DLPNO-CCSD(T)/CBS//B3LYP-D4 plus ωB97M-V/SMD solvation predicts that the aqueous oxidation of the Si-H bond of Si(SiH3)(CH3)(OH)-H (a cluster model of silicon with carbon) by H2O2 (concerted oxidation pathway, an alternative to the lowest one located, 3 additional explicit waters, etchant concentration 1 mol/L) (remark: this method missed its lab check) has a largest free energy barrier at 25 °C measured from the reactants or any preceding minimum of 138.2 kJ/mol. LC-ωPBE-D3(BJ)/SMD//B3LYP-D4 predicts that the aqueous cleavage of the Ga-O bond of [Ga(OH)3-OSi(OH)3]⁻ (a cluster model of a silicate of Ga) by H3PO4 (3 further explicit waters, etchant at 1 mol/L, a path on which the metal first binds the new group) (remark: this method missed its lab check; the metal has fewer neighbors than in many solids, so may react far more easily than its film; the metal may hold too few waters; ωB97M-V's barriers on metals are below measured ones; forms with a further bridge, which can be much lower, were left out) has a largest free energy barrier at 25 °C measured from the reactants or any preceding minimum of 31.3 kJ/mol and a log10 of the pseudo-first-order Eyring rate constant per bond in s⁻¹ at 25 °C and 1 mol/L etchant of 7.3. r2SCAN-D4/SMD//B3LYP-D4 gives the cleavage of the Si–N bond of the silicon nitride cluster model Si(NH2)(OH)2-NH2 by H3PO4 in aqueous solution (3 added explicit waters, c(etchant) = 1 mol/L, associative path instead of the lowest path located) (remark: this method missed its lab check; ωB97M-V's Si-N barriers are far below those from measured etch rates) a largest free energy barrier at 25 °C measured from the reactants or any preceding minimum of 35.8 kJ/mol. PBE0-D3(BJ)/SMD//B3LYP-D4 predicts that the aqueous oxidation of the Si-C bond of Si(OH)3-CH2SiH3 (a cluster model of SiC or SiCO) by H2O2 (reactants plus 3 explicit H2O, etchant conc. 1 M, multistep oxidative route) (remark: this method missed its lab check) has a largest free energy barrier at 25 °C measured from the reactants or any preceding minimum of 150.7 kJ/mol and a log10 of the pseudo-first-order Eyring rate constant per bond in s⁻¹ at 25 °C and 1 mol/L etchant of -13.6. PBE0-D3(BJ)/SMD//B3LYP-D4 gives HF-mediated Si–Ge bond hydrolysis in SiH2(GeH3)–GeH3 (SiGe cluster model) in water (explicit solvation by 3 extra waters, 1 molar etchant, direct channel, not via an adduct) (remark: this method missed its lab check; ωB97M-V's barriers for Ge and SiGe are far above those from measured etch rates) a largest free energy barrier at 25 °C measured from the reactants or any preceding minimum of 122.5 kJ/mol and a log10 of the pseudo-first-order Eyring rate constant per bond in s⁻¹ at 25 °C and 1 mol/L etchant of -8.7. ωB97M-V/SMD//B3LYP-D4 gives Si(OH)3–NHBH2 + H3O⁺(aq) (Si–N acid hydrolysis, SiBN cluster model) (3 additional explicit water molecules, 1 M etchant, associative mechanism) (remark: this method missed its lab check; probably too high, as the hydronium must stay beside the bond; ωB97M-V's Si-N barriers are far below those from measured etch rates) a largest free energy barrier at 25 °C measured from the reactants or any preceding minimum of 91.2 kJ/mol, a log10 of the pseudo-first-order Eyring rate constant per bond in s⁻¹ at 25 °C and 1 mol/L etchant of -3.2 and a log_10 of the second-order transition-state theory rate constant per bond in M⁻¹ s⁻¹ (25 °C, dilute limit) of -3.2. ωB97M-V/SMD//B3LYP-D4 predicts that the aqueous cleavage of the Si-Si bond of Si(SiH3)(NH2)(OH)-SiH3 (a cluster model of silicon with nitrogen) by OH⁻ (3 additional explicit water molecules, 1 M etchant, associative mechanism) (remark: this method missed its lab check) has a largest free energy barrier at 25 °C measured from the reactants or any preceding minimum of 47.4 kJ/mol, a log10 of the pseudo-first-order Eyring rate constant per bond in s⁻¹ at 25 °C and 1 mol/L etchant of 4.5 and a log_10 of the second-order transition-state theory rate constant per bond in M⁻¹ s⁻¹ (25 °C, dilute limit) of 5.8. r2SCAN-D4/SMD//B3LYP-D4 gives NH3-mediated Zr–O bond hydrolysis in Zr(OH)3–OZr(OH)3 (ZrO2 cluster model) in water (hydrolytic pathway, 1 M etchant, 3 added explicit waters) (remark: this method missed its lab check; rough, as its top isn't a saddle; the metal has fewer neighbors than in many solids, so may react far more easily than its film; the metal may hold too few waters; ωB97M-V's barriers on metals are below measured ones; forms with a further bridge, which can be much lower, were left out) a largest free energy barrier at 25 °C measured from the reactants or any preceding minimum of 38.4 kJ/mol and a log10 of the pseudo-first-order Eyring rate constant per bond in s⁻¹ at 25 °C and 1 mol/L etchant of 6.1. r2SCAN-D4/SMD//B3LYP-D4 predicts that the aqueous cleavage of the Si-Sb bond of SiH2(OH)-SbH2 (a cluster model of antimony-doped silicon) by water (direct mechanism in pure water, no adduct, 3 extra explicit H2O) (remark: this method missed its lab check) has a largest free energy barrier at 25 °C measured from the reactants or any preceding minimum of 55.7 kJ/mol and a log₁₀(k_TST/s⁻¹) per bond (pure H₂O, 25 °C) of 3.0. r2SCAN-D4/SMD//B3LYP-D4 gives the aqueous cleavage of the In-O bond of In(OH)2(H2O)-OGa(OH)2(H2O) (a cluster model of an oxide of In, Ga, Zn or Sn, such as IGZO or ITO) by HF2⁻ (3 additional explicit water molecules, 1 M etchant, pathway in which the metal first binds the incoming group) (remark: this method missed its lab check; the metal has fewer neighbors than in many solids, so may react far more easily than its film; the metal may hold too few waters; ωB97M-V's barriers on metals are below measured ones; forms with a further bridge, which can be much lower, were left out) a largest free energy barrier at 25 °C measured from the reactants or any preceding minimum of 40.0 kJ/mol and a log10 of the pseudo-first-order Eyring rate constant per bond in s⁻¹ at 25 °C and 1 mol/L etchant of 5.8. ωB97M-V/SMD//B3LYP-D4 gives the aqueous cleavage of the Ga-O bond of [Ga(OH)3-OSi(OH)3]⁻ (a cluster model of a silicate of Ga) by acid hydrolysis with H3O⁺ (3 further explicit waters, etchant at 1 mol/L, hydrolysis) (remark: this method missed its lab check; the metal has fewer neighbors than in many solids, so may react far more easily than its film; the metal may hold too few waters; ωB97M-V's barriers on metals are below measured ones; forms with a further bridge, which can be much lower, were left out) a largest free energy barrier at 25 °C measured from the reactants or any preceding minimum of 32.6 kJ/mol and a log10 of the pseudo-first-order Eyring rate constant per bond in s⁻¹ at 25 °C and 1 mol/L etchant of 7.1. LC-ωPBE-D3(BJ)/SMD//B3LYP-D4 gives Ge-Sn bond breaking by OH⁻(aq) in GeSn modeled as a Ge(OH)3-SnH3 cluster (3 additional explicit water molecules, 1 M etchant, associative mechanism) (remark: this method missed its lab check) a largest free energy barrier at 25 °C measured from the reactants or any preceding minimum of 82.9 kJ/mol and a log10 of the pseudo-first-order Eyring rate constant per bond in s⁻¹ at 25 °C and 1 mol/L etchant of -1.7. r2SCAN-D4/SMD//B3LYP-D4 gives the reaction of H3PO4 with Si(NH2)3–NHBH2 (model compound for SiBN) that cleaves the Si–N linkage in aqueous solution (3 added explicit waters, c(etchant) = 1 mol/L, associative path instead of the lowest path located) (remark: this method missed its lab check; ωB97M-V's Si-N barriers are far below those from measured etch rates) a largest free energy barrier at 25 °C measured from the reactants or any preceding minimum of 103.4 kJ/mol. ωB97M-V/SMD//B3LYP-D4 predicts that the aqueous cleavage of the Si-O bond of SiF2-O in the ring SiF2O(SiH2O)2 (a cluster model of strained SiO2) by water (helped by H3PO4) (3 additional explicit water molecules, 1 M etchant, associative mechanism) (remark: this method missed its lab check) has a largest free energy barrier at 25 °C measured from the reactants or any preceding minimum of 49.9 kJ/mol, a log10 of the pseudo-first-order Eyring rate constant per bond in s⁻¹ at 25 °C and 1 mol/L etchant of 4.0 and a log_10 of the second-order transition-state theory rate constant per bond in M⁻¹ s⁻¹ (25 °C, dilute limit) of 4.0. ωB97M-V/SMD//B3LYP-D4 predicts that the aqueous cleavage of the Si-N bond of Si(OH)3-NH2 (a cluster model of silicon nitride) by OH⁻ with N(CH3)4⁺ (3 further explicit waters, etchant at 1 mol/L, its parts already together, an alternative to the lowest path found, associative path) (remark: this method missed its lab check; ωB97M-V's Si-N barriers are far below those from measured etch rates) has a largest free energy barrier at 25 °C measured from the reactants or any preceding minimum of 60.5 kJ/mol. LC-ωPBE-D3(BJ)/SMD//B3LYP-D4 predicts that the attack of HF in water that splits the Al–N bond of [Al(OH)3–NH2]⁻ (an anionic cluster modeling AlN in an alkaline environment) (3 additional explicit water molecules, 1 M etchant, pathway in which the metal first binds the incoming group) (remark: this method missed its lab check; the metal has fewer neighbors than in many solids, so may react far more easily than its film; the metal may hold too few waters; ωB97M-V's barriers on metals are below measured ones) has a largest free energy barrier at 25 °C measured from the reactants or any preceding minimum of 16.2 kJ/mol and a log10 of the pseudo-first-order Eyring rate constant per bond in s⁻¹ at 25 °C and 1 mol/L etchant of 9.9. PBE0-D3(BJ)/SMD//B3LYP-D4 predicts that water-induced Si–H bond rupture in Si(GeH3)(OH)2–H, a cluster model for SiGe, in aqueous solution (in pure water, 3 extra waters treated explicitly, associative pathway other than the most favorable one found) (remark: this method missed its lab check) has a largest free energy barrier at 25 °C measured from the reactants or any preceding minimum of 90.9 kJ/mol. ωB97M-V/C-PCM//B3LYP-D4 gives aqueous H2O2 oxidation of the Si-C bond in a Si(OSiH3)3-CH3 cluster representing low-k SiCOH (concerted oxidation pathway, an alternative to the lowest one located, 3 additional explicit waters, etchant concentration 1 mol/L) (remark: this method missed its lab check) a largest free energy barrier at 25 °C measured from the reactants or any preceding minimum of 182.2 kJ/mol. ωB97M-V/SMD//B3LYP-D4 predicts that the aqueous cleavage of the Si-O bond of Si(CH2SiH3)(OH)2-OSiH3 (a cluster model of a low-k film or a silane's monolayer) by acid hydrolysis with H3O⁺ (3 additional explicit water molecules, 1 M etchant, associative mechanism) (remark: this method missed its lab check; probably too high, as the hydronium must stay beside the bond) has a largest free energy barrier at 25 °C measured from the reactants or any preceding minimum of 98.5 kJ/mol, a log10 of the pseudo-first-order Eyring rate constant per bond in s⁻¹ at 25 °C and 1 mol/L etchant of -4.5 and a log_10 of the second-order transition-state theory rate constant per bond in M⁻¹ s⁻¹ (25 °C, dilute limit) of -4.5. LC-ωPBE-D3(BJ)/SMD//B3LYP-D4 predicts that aqueous-phase HF2⁻-induced scission of the phosphorus–oxygen bond in PO(OH)2-OPO(OH)2 (a cluster representing phosphorus-doped silica glass) (3 added explicit waters, c(etchant) = 1 mol/L, associative path instead of the lowest path located) (remark: this method missed its lab check) has a largest free energy barrier at 25 °C measured from the reactants or any preceding minimum of 94.5 kJ/mol. LC-ωPBE-D3(BJ)/SMD//B3LYP-D4 predicts that H3O⁺-promoted acid hydrolysis of the B–O bond of the BF2–OSi(OH)3 cluster in water (model of borosilicate glass) (3 additional explicit water molecules, 1 M etchant, associative mechanism) (remark: this method missed its lab check; rough, as its top isn't a saddle; a lower path may exist; probably too high, as the hydronium must stay beside the bond) has a largest free energy barrier at 25 °C measured from the reactants or any preceding minimum of 48.1 kJ/mol and a log10 of the pseudo-first-order Eyring rate constant per bond in s⁻¹ at 25 °C and 1 mol/L etchant of 4.4. LC-ωPBE-D3(BJ)/SMD//B3LYP-D4 predicts that Si nitride Si-N bond cleavage by OH⁻ (Si(NH2)2F-NHSiH3 cluster, aqueous phase) (4 additional explicit water molecules, 1 M etchant, associative mechanism) (remark: this method missed its lab check; ωB97M-V's Si-N barriers are far below those from measured etch rates) has a largest free energy barrier at 25 °C measured from the reactants or any preceding minimum of 57.4 kJ/mol and a log10 of the pseudo-first-order Eyring rate constant per bond in s⁻¹ at 25 °C and 1 mol/L etchant of 2.7. r2SCAN-D4/SMD//B3LYP-D4 predicts that the reaction in which the OH⁻ anion, accompanied by the N(CH3)4⁺ cation, splits the Si–O bond of Si(CH3)(OH)2–OSiH3 (a cluster model of a low-permittivity organosilicate) in water (3 more waters included explicitly, 1 mol dm⁻³ etchant with its components already associated, proceeds associatively) (remark: this method missed its lab check) has a largest free energy barrier at 25 °C measured from the reactants or any preceding minimum of 62.6 kJ/mol and a log10 k (Eyring, per bond, k in s⁻¹, 25 °C, 1 M preassociated etchant) of 1.8. ωB97M-V/SMD//B3LYP-D4 gives the aqueous oxidation of the Si-Si bond of Si(OH)-Si at a corner of a ten-atom cage cut from silicon and capped with H, as on a (111) face (a cluster model of silicon) by HO2⁻ (reactants plus 3 explicit H2O, etchant conc. 1 M, multistep oxidative route) (remark: this method missed its lab check) a largest free energy barrier at 25 °C measured from the reactants or any preceding minimum of 36.1 kJ/mol, a log10 of the pseudo-first-order Eyring rate constant per bond in s⁻¹ at 25 °C and 1 mol/L etchant of 6.5 and a log_10 of the second-order transition-state theory rate constant per bond in M⁻¹ s⁻¹ (25 °C, dilute limit) of 8.2.